Computed values

Calculations on gaseous AlHI (name: hydridoiodoaluminium) with ωB97X-D3(BJ) yield a zero-point energy correction of 0.171 eV.
Calculations on HfO2 (polar orthorhombic Pca2₁) doped with Be on 9.38% of the cation sublattice and charge-balanced by vacancies on 4.69% of O sites (cell and ions relaxed to zero stress, single Hf29Be3O61 SQS cell) with r2SCAN+rVV10 (remark: not checked against measurements; the polar phase is strongly distorted; a more distorted form of the stress-free polar phase is lower) yield a Hill-averaged bulk modulus of 200 GPa and a G_VRH of 88 GPa.
With r2SCAN+rVV10, we obtain for Hf0.75Zr0.25O2 in the polar orthorhombic phase (space group Pca2_1, No. 29) with uncompensated V_O on 6.25% of O sites (cell and ions relaxed to zero stress, single Hf24Zr8O60 SQS cell) (remark: not checked against measurements) a mean static dielectric constant at fixed strain of 22.9, an average high-frequency dielectric constant ε∞ of 5.79, a κ along the long axis a (static, fixed strain) of 20.1, an εb at fixed strain (static) of 24.6 and an ε33^S (static, polar axis c) of 24.0.
Calculations on an In atom (bonded to 4 O at 2.03 to 2.08 Å) in amorphous 4:1:1 indium-gallium-zinc oxide (no defects, quench #1) with r²SCAN (remark: such values missed their lab check, which had only other elements; a learned potential made the glass) yield a ¹¹⁵In NMR quadrupolar coupling parameter C_Q of 127 MHz and a ηQ of 0.40.
With rev-vdW-DF2//r2SCAN+rVV10, we obtain for the reaction Si2H6(g) → SiH3* + SiH3* (dissociative adsorption) at the two atoms of one dimer (bare Si and bare Si) on otherwise Br-terminated Si(001)-(2×1) (cell cross-section 2.36 nm² parallel to the surface) (remark: not checked against measurements) a binding energy before reaction (negative if bound) of -0.57 eV and a reaction energy relative to the separated reactants of -2.30 eV.
With r2SCAN on r2SCAN+rVV10 geometries, we obtain for S-site-doped 2H-MoS2 (P63/mmc) with an atomic ratio As/(S + As) of 1% (3.7×10²⁰ cm⁻³) (ordered uncharged dopants in a bulk layered crystal, r2SCAN+rVV10-optimized lattice of the undoped material, spin-orbit effects ignored) (remark: not checked against measurements) a p/NA of 1.
With B3LYP-D4/C-PCM with 12 explicit outer waters, we obtain for the aqueous species In(C2H3O3)(H2O)4²⁺ (octahedral, singlet, ligand bound by 1 alcohol OH and 1 carboxyl O, protonated at coordinated alcohol O; ligand, in any protonation state: glycolate) a mean In–O_carboxyl distance of 2.153 Å, a mean bond length from In to the ligand's alcohol OH of 2.196 Å, a mean In–O(H2O) bond length of 2.204 Å, a hydrogen-bond number NHB (donor: solute, acceptor: outer waters) of 9 and a no. of H-bonds accepted from outer H₂O of 3.
With RPBE, we obtain for Al-site P at the symmetric tilt grain boundary with (112) boundary plane and [1-10] tilt axis in θ-CuAl2 (0.83 nm² per solute atom) (remark: not checked against measurements; the fracture surfaces are metastable) a Rice-Wang change in cleavage work per impurity atom (negative when embrittling), impurity at its minimum-energy site on either cleaved surface of -1.22 eV.
Calculations on the O2 interstitial in amorphous InGaZnO4 (next to a cavity, relaxed structure at charge 0: triplet-state O2, first O not metal-bound, second O bound to Zn at 2.46 Å, EF = EC, O2 gas reference) with DD-PBE0 (remark: a learned potential made the glass; not checked against measurements, and a related check on crystals missed; without dispersion; one site in one model) yield a formation energy of the defect in the 0 charge state of 1.29 eV, a formation energy of the defect in the -1 charge state of -0.40 eV and a formation energy of the defect in the -2 charge state of -1.07 eV.
Calculations on a (001) superlattice composed of the perovskites SrTiO3 and BaTiO3 (1 and 1 cation planes in turn, stress-free, space group Cm, pseudocubic axes a ≤ b, single domain at 0 K and fixed strain) with GGA-PBEsol (remark: the same calculation in r2SCAN+rVV10 missed its lab check; functionals disagree over twofold along one direction; the cell is polar, so this may be a frozen ferroelectric's response; omits the quantum motion that keeps real SrTiO3 non-polar) yield a mean static dielectric constant ε0 of 113, an out-of-plane static relative permittivity of 129, a static dielectric constant along a of 105, a static εr along b of 105 and a static dielectric constant along c of 129.
Calculations on hydroxylated m-HfO2(-111) (2.3 nm⁻² terminal OH, 2.3 nm⁻² bridging OH) with 4.6 nm⁻² adsorbed HCl (simulation cell with a 1.31 nm² cross-section parallel to the surface) with r2SCAN+rVV10 (remark: from a provisional projection) yield an average ICOHP of the Cl-Hf bonds for added Cl coordinated to 1 Hf of -3.83 eV and a mean BO(Cl–Hf) by ICOBI, added Cl bonded to 1 Hf of 0.59.
With harmonic transition-state theory on optB88-vdW//rev-vdW-DF2, we obtain for the reaction Ti(NH3)Br4* → TiBr4* + NH3* on N/Ti-terminated TiN(100) (remark: the same calculation in rev-vdW-DF2 missed its lab check on barriers; only an estimate, as no saddle converged) a log10 of the forward rate constant in s⁻¹ at 200 °C of 6.3, a log10 of the forward rate constant in s⁻¹ at 300 °C of 7.8 and a log10 of the forward rate constant in s⁻¹ at 400 °C of 8.8.
With HSE06 (partly with r2SCAN force constants) + T-matrix and Boltzmann transport, we obtain for silicon-site arsenic (AsSi) in 3C-silicon carbide (F-43m, No. 216) (q = +1, no scattering by free electrons or holes) (remark: the same calculation in r2SCAN missed its lab check on dopants that give free carriers; the defect's scattering is probably a little low; may not be converged in the phonon mesh) a defect concentration at which κ_latt(300 K) is 10% below its defect-free value of 5.5e+18 cm⁻³ and a defect concentration at which κ_latt(300 K) is 50% below its defect-free value of 1.1e+20 cm⁻³.
Calculations on the gas-phase reaction GeH3(NHMe) → GeH4 + HN=CH2 with transition-state theory on PBE0-D3(BJ) (remark: not checked against measurements) yield a log10 of the first-order rate coefficient at the high-pressure limit, in s⁻¹, at 200 °C of -24.4, a log10 of the first-order rate coefficient at the high-pressure limit, in s⁻¹, at 300 °C of -17.9 and a log10 of the first-order rate coefficient at the high-pressure limit, in s⁻¹, at 400 °C of -13.3.
Calculations on an O atom (bonded to 3 Ga at 1.91 to 2.00 Å) in amorphous Ga-Zn oxide (Ga:Zn = 5:1) (defect-free, quenched sample 1) with r²SCAN (remark: such values missed their lab check; a learned potential made the glass) yield a ¹⁷O quadrupole coupling C_Q (eQV_zz/h) of 3.20 MHz and a ηQ of 0.29.
With LDA, we obtain for polar orthorhombic HfO2 (space group 29) with a cation-site Zr fraction of 75% (cell and ions relaxed to zero stress, single Zr24Hf8O64 SQS cell) (remark: not checked against measurements) a Hill-averaged bulk modulus of 229 GPa and a G_VRH of 113 GPa.